Simulation summary

GaIn<sub>2</sub>BAs<sub>4</sub> (P3m1, no. 156) by DFT-PBEsol → elastic modulus C<sub>44</sub> 27.09 GPa, isotropic Poisson ratio (VRH) 0.301, calculated Vickers hardness (empirical relation) 4.555 GPa, polycrystalline longitudinal sound velocity 4.389 km/s, S-wave velocity of the polycrystalline material 2.341 km/s, Debye characteristic temperature from elastic data 273.8 K
Cd<sub>7</sub>S<sub>2</sub>Se<sub>2</sub>Te<sub>3</sub> (R3m, no. 160) by PET-OMat-S (machine-learned potential) → elastic modulus C<sub>44</sub> 12.25 GPa, isotropic Poisson ratio (VRH) 0.343, polycrystalline longitudinal sound velocity 3.387 km/s, S-wave velocity of the polycrystalline material 1.657 km/s, Debye characteristic temperature from elastic data 175.6 K
ordered MgS<sub>0.8</sub>Se<sub>0.2</sub> (R3m, no. 160) by MACE-MPA-0 (machine-learned potential) → elastic modulus C<sub>44</sub> 15.70 GPa, isotropic Poisson ratio (VRH) 0.347, polycrystalline longitudinal sound velocity 5.904 km/s, S-wave velocity of the polycrystalline material 2.857 km/s, Debye characteristic temperature from elastic data 331.2 K
NaSbTe<sub>2</sub> (R3m, no. 160) by PET-OMat-S (machine-learned potential) → elastic modulus C<sub>44</sub> 7.13 GPa, isotropic Poisson ratio (VRH) 0.326, polycrystalline longitudinal sound velocity 2.995 km/s, S-wave velocity of the polycrystalline material 1.521 km/s, Debye characteristic temperature from elastic data 158.3 K
VCuAs (P4/nmm) by PET-OMat-S (machine-learned potential) → elastic modulus C<sub>44</sub> 34.13 GPa, maximum zone-centre phonon frequency ω<sub>max</sub> of the modelled cell 316.4 1/cm, isotropic Poisson ratio (VRH) 0.333, polycrystalline longitudinal sound velocity 4.853 km/s, S-wave velocity of the polycrystalline material 2.429 km/s, Debye characteristic temperature from elastic data 332.5 K
SrGaSb (P3m1, no. 156) by DFT-PBEsol → elastic modulus C<sub>44</sub> 31.53 GPa, isotropic Poisson ratio (VRH) 0.286, polycrystalline longitudinal sound velocity 3.534 km/s, S-wave velocity of the polycrystalline material 1.934 km/s, Debye characteristic temperature from elastic data 210.1 K
Ti<sub>2</sub>NbW<sub>3</sub>N<sub>6</sub> (R3, no. 146) by PET-OMat-S (machine-learned potential) → elastic modulus C<sub>44</sub> 237.9 GPa, isotropic Poisson ratio (VRH) 0.241, polycrystalline longitudinal sound velocity 7.307 km/s, S-wave velocity of the polycrystalline material 4.271 km/s, Debye characteristic temperature from elastic data 650.3 K
SrPd2GeP (I4mm) by MACE-MPA-0 (machine-learned potential) → elastic modulus C<sub>44</sub> 40.07 GPa, isotropic Poisson ratio (VRH) 0.326, polycrystalline longitudinal sound velocity 4.114 km/s, S-wave velocity of the polycrystalline material 2.091 km/s, Debye characteristic temperature from elastic data 261.0 K
BaY<sub>2</sub>O<sub>2</sub> (I4/mmm, no. 139) by MACE-MPA-0 (machine-learned potential) → elastic modulus C<sub>44</sub> 5.46 GPa, isotropic Poisson ratio (VRH) 0.308
BaAuSi<sub>3</sub> (I4mm, no. 107) by SevenNet-0 (machine-learned potential) → elastic modulus C<sub>44</sub> 15.88 GPa, isotropic Poisson ratio (VRH) 0.404, polycrystalline longitudinal sound velocity 3.845 km/s, S-wave velocity of the polycrystalline material 1.541 km/s, Debye characteristic temperature from elastic data 188.2 K
ordered In<sub>2</sub>P<sub>0.5</sub>As<sub>0.5</sub>Bi (P-42m, no. 111) by PET-OMAD-S (machine-learned potential) → elastic modulus C<sub>44</sub> 22.55 GPa, isotropic Poisson ratio (VRH) 0.329, polycrystalline longitudinal sound velocity 3.266 km/s, S-wave velocity of the polycrystalline material 1.650 km/s, Debye characteristic temperature from elastic data 173.5 K
Ag2AuIn (P4/mmm) by PET-OMat-S (machine-learned potential) → elastic modulus C<sub>44</sub> 20.78 GPa, isotropic Poisson ratio (VRH) 0.411